Computed values

GGA-PBE run on BaLaSn2O6 [No. 155] finished: density = 6.685 g/cm^3, average nearest-neighbor distance ⟨dNN⟩ = 2.237 Å, a-axis lattice constant = 6.002 Å, c-axis lattice parameter = 14.56 Å, Ba-site bond length averaged over the 3 nearest neighbours = 2.672 Å
GGA-PBE run on Sc4YN5 [R-3m] finished: density = 4.643 g/cm^3, average nearest-neighbor distance ⟨dNN⟩ = 2.287 Å, a-axis lattice constant = 3.249 Å, c-axis lattice parameter = 39.77 Å, Y-site bond length averaged over the 6 nearest neighbours = 2.376 Å
GGA-PBEsol run on rock salt ZnTe (remark: doubtful) finished: density = 7.062 g/cm^3, average nearest-neighbor distance ⟨dNN⟩ = 2.831 Å, Zn-site bond length averaged over the 6 nearest neighbours = 2.831 Å; vs experiment: ZnTe (zincblende, F-43m): density = 5.7 g/cm³
GGA-PBEsol run on WRu [No. 74] finished: density = 16.24 g/cm^3, average nearest-neighbor distance ⟨dNN⟩ = 2.728 Å, a-axis lattice constant = 5.482 Å, lattice parameter b = 7.790 Å, c-axis lattice parameter = 5.456 Å
GGA-PBE run on CrSeO6 [Pmma] finished: density = 2.974 g/cm^3, average nearest-neighbor distance ⟨dNN⟩ = 1.699 Å, a-axis lattice constant = 7.081 Å, lattice parameter b = 7.098 Å, c-axis lattice parameter = 5.042 Å, Cr-site bond length averaged over the 5 nearest neighbours = 1.743 Å
DFT-LDA run on CoAuTl3 [No. 156] finished: density = 14.04 g/cm^3, average nearest-neighbor distance ⟨dNN⟩ = 2.736 Å, a-axis lattice constant = 4.626 Å, c-axis lattice parameter = 5.546 Å, average distance from the Tl site to its first coordination shell = 2.961 Å
GGA-PBE run on ZnTeO4 [Pnma] finished: density = 5.048 g/cm^3, average nearest-neighbor distance ⟨dNN⟩ = 1.883 Å, a-axis lattice constant = 9.749 Å, lattice parameter b = 6.798 Å, c-axis lattice parameter = 5.103 Å
DFT-LDA run on ordered ZnS0.2Te0.8 [No. 160] finished: density = 5.693 g/cm^3, average nearest-neighbor distance ⟨dNN⟩ = 2.507 Å, a-axis lattice constant = 4.158 Å, c-axis lattice parameter = 50.81 Å, Zn-site bond length averaged over the 4 nearest neighbours = 2.547 Å
GGA-PBE run on C15 Laves phase TaV2, (001) plane strained biaxially by +2.4% finished: density = 10.17 g/cm^3, average nearest-neighbor distance ⟨dNN⟩ = 2.644 Å, min. Ta–1NN distance = 2.900 Å, first-shell Ta bond distance (max.) = 3.109 Å, strain perpendicular to the (001) plane = -2.915 %
GGA-PBE run on Rb2AgCrF6 [No. 225], [110] axis strained uniaxially by -2% finished: density = 4.416 g/cm^3, average nearest-neighbor distance ⟨dNN⟩ = 2.209 Å, min. F–1NN distance = 1.939 Å, first-shell F bond distance (max.) = 1.942 Å, average lateral strain = 0.735 %
GGA-PBE run on Cs2SrZnBr6 [No. 87] finished: density = 4.085 g/cm^3, average nearest-neighbor distance ⟨dNN⟩ = 2.930 Å, a-axis lattice constant = 7.987 Å, c-axis lattice parameter = 11.45 Å, Sr-site bond length averaged over the 6 nearest neighbours = 3.031 Å
r²SCAN run on AgCu [P4/mmm], -3% uniaxial strain along [001] finished: density = 9.887 g/cm^3, average nearest-neighbor distance ⟨dNN⟩ = 2.696 Å, min. Ag–1NN distance = 2.696 Å, first-shell Ag bond distance (max.) = 2.812 Å, average lateral strain = 1.358 %; vs experiment: unstrained AgCu (amorphous): density = 9.75 g/cm³ (metallic glass)